First-principles data

CuAl2-type In<sub>2</sub>Ag by DFT-PBEsol (remark: without LO-TO splitting) -> top zone-centre optical mode 173 cm-1